First-principles data

Q: What does LAK on r2SCAN geometries give for an O atom (bonded to 1 In and 2 Ga; to 1 In and 3 Ga without the defect; 2.82 Å from the defect) at interstitial H (charge -1; as a hydroxyl; nearest metals Ga at 2.4 Å, Ga at 2.5 Å, Ga at 2.8 Å, In at 2.9 Å and In at 3.2 Å) in amorphous In-Ga oxide (In:Ga = 1:2) (remark: such values missed their lab check; a learned potential made the glass; metals trap two of the electrons, and in HSE06 such forms are almost never as stable as charge +1; includes a lasting rearrangement of the glass)?
A: The nuclear quadrupole coupling constant C_Q of ¹⁷O is 3.90 MHz.

Q: What does r2SCAN with semicore states give for an O atom (bonded to 3 In at 2.06 to 2.12 Å) in non-crystalline In–Ga–Zn oxide with [In]:[Ga]:[Zn] = 3:2:1 (non-defective cell, melt-quench realization 6) (remark: such values missed their lab check; a learned potential made the glass)?
A: The nuclear quadrupole coupling constant C_Q of ¹⁷O is 4.21 MHz.